First-principles data

[r²SCAN+rVV10] one O atom on free-standing monolayer 1H-WSe₂ lacking two Se atoms, one from each face and as near each other as possible, where it comes down on the surface: highest harmonic wavenumber of the guest with the sheet frozen = 567 1/cm, harmonic wavenumber ν̃ of the 2nd highest guest mode (rigid membrane) = 487 1/cm, harmonic wavenumber ν̃ of the 3rd highest guest mode (rigid sheet) = 476 1/cm
[r²SCAN+rVV10] one P atom on free-standing monolayer 1H-MoS₂ lacking two S atoms, one from each face and as near each other as possible, where it comes down on the surface: highest harmonic wavenumber of the guest with the sheet frozen = 363 1/cm, harmonic wavenumber ν̃ of the 2nd highest guest mode (rigid membrane) = 360 1/cm, harmonic wavenumber ν̃ of the 3rd highest guest mode (rigid sheet) = 350 1/cm